First-principles data

[r²SCAN] Be2SiS4 in No. 82: highest hole effective mass in any crystal direction = 2.10 m0, energy separation between the highest and second-highest valence bands at the VBM k-point = 0.78 eV, closest approach in energy of the next band to the lowest conduction band in the vicinity of the CBM = 0.95 eV, minimum splitting between the top two valence bands near the VBM = 0.00 eV
[r²SCAN] tetragonal HgAg2I4: highest hole effective mass in any crystal direction = 1.02 m0, energy separation between the highest and second-highest valence bands at the VBM k-point = 0.00 eV, closest approach in energy of the next band to the lowest conduction band in the vicinity of the CBM = 2.19 eV, minimum splitting between the top two valence bands near the VBM = 0.00 eV, absolute CBM offset between spin channels = 0.00 eV, splitting between the spin-up and spin-down valence band maxima = 0.00 eV
[r²SCAN] 3R-MoTe2: highest hole effective mass in any crystal direction = 2.24 m0, energy separation between the highest and second-highest valence bands at the VBM k-point = 1.09 eV, closest approach in energy of the next band to the lowest conduction band in the vicinity of the CBM = 0.70 eV, minimum splitting between the top two valence bands near the VBM = 1.00 eV, average in-plane hole effective mass (r2SCAN) = 1.23 m0
[r2SCAN+rVV10] ZnAg2TeI2 in No. 156: highest hole effective mass in any crystal direction = 1.35 m0, energy separation between the highest and second-highest valence bands at the VBM k-point = 0.00 eV, closest approach in energy of the next band to the lowest conduction band in the vicinity of the CBM = 0.89 eV, minimum splitting between the top two valence bands near the VBM = 0.00 eV, absolute CBM offset between spin channels = 0.00 eV, splitting between the spin-up and spin-down valence band maxima = 0.00 eV